Calculated properties

Cu$_2$AgAsS$_4$ in No. 121, neutral S-on-As antisite defect, pure-element reservoirs, 40-atom supercell by PET-OMat-S (machine-learned potential) -> formation energy E$_f$ 1.90 eV
MnCrNb$_2$ in No. 225, neutral Nb-on-Cr antisite defect, pure-element reservoirs, 32-atom supercell by SOGGA11 (remark: doubtful: it includes the strain energy of another functional's geometry) -> formation energy E$_f$ 0.53 eV
ordered W$_{0.5}$Mo$_{0.5}$Al in No. 99, neutral vacancy on the Mo sublattice, pure-element reservoirs, 32-atom supercell by PBEsol -> formation energy E$_f$ 3.16 eV
AgMgBa in No. 139, neutral Mg self-interstitial, pure-element reservoirs, 30-atom supercell by HSE06 (remark: doubtful: it includes the strain energy of another functional's geometry) -> formation energy E$_f$ 1.30 eV
AlCuLaSi$_2$ in No. 119, neutral La-on-Al antisite defect, pure-element reservoirs, 25-atom supercell by r²SCAN+SOC (remark: doubtful: it includes the strain energy of another functional's geometry) -> formation energy E$_f$ 1.75 eV
Ni$_4$YSb$_2$ in No. 136, neutral Sb-on-Y antisite defect, pure-element reservoirs, 28-atom supercell by rev-vdW-DF2 (remark: doubtful: it includes the strain energy of another functional's geometry) -> formation energy E$_f$ 4.17 eV
Sc$_{10}$Ge$_4$N$_3$ in No. 139, neutral vacancy on the Ge sublattice (12-fold site), pure-element reservoirs, 34-atom supercell by r²SCAN -> formation energy E$_f$ 3.93 eV
Ru$_3$Mo$_2$Si$_3$Ge$_2$ in No. 10, neutral vacancy on the Ru sublattice (next to 2 Ge, 2 Mo, 4 Ru and 6 Si), pure-element reservoirs, 30-atom supercell by r²SCAN+SOC (remark: doubtful: it includes the strain energy of another functional's geometry) -> formation energy E$_f$ 1.73 eV
SnPdPtRh in No. 47, neutral vacancy on the Pt sublattice, pure-element reservoirs, 32-atom supercell by PBEsol -> formation energy E$_f$ 1.43 eV
CdCa$_2$I$_6$ in No. 12, neutral vacancy on the Ca sublattice, pure-element reservoirs, 27-atom supercell by r²SCAN+rVV10 -> formation energy E$_f$ 7.12 eV
Al$_4$NbZr in No. 216, neutral vacancy on the Nb sublattice, pure-element reservoirs, 24-atom supercell by revTPSS (remark: doubtful: it includes the strain energy of another functional's geometry) -> formation energy E$_f$ 3.12 eV
ordered Sn$_{0.125}$Ge$_{0.75}$Si$_{0.125}$ in No. 38, neutral vacancy on the Ge sublattice (site 1 of 4), pure-element reservoirs, 32-atom supercell by PET-OMat-S (machine-learned potential) -> formation energy E$_f$ 1.98 eV
BiHgAs in No. 156, neutral Bi-on-As antisite defect, pure-element reservoirs, 27-atom supercell by HSE06 (remark: doubtful: it includes the strain energy of another functional's geometry) -> formation energy E$_f$ 0.07 eV
GeSi$_5$ in No. 13, neutral vacancy on the Si sublattice (site 2 of 3), 48-atom host supercell, Ge-rich regime by rev-vdW-DF2 (remark: doubtful: it includes the strain energy of another functional's geometry) -> formation energy E$_f$ 3.12 eV
ordered CdS$_{0.5}$Se$_{0.5}$ in No. 141, neutral Cd self-interstitial, pure-element reservoirs, 32-atom supercell by r²SCAN -> formation energy E$_f$ 2.04 eV
ordered PbS$_{0.625}$Se$_{0.375}$ in No. 6, neutral vacancy on the Se sublattice (site 3 of 3), pure-element reservoirs, 32-atom supercell by r²SCAN+rVV10 (remark: doubtful: it includes the strain energy of another functional's geometry) -> formation energy E$_f$ 2.62 eV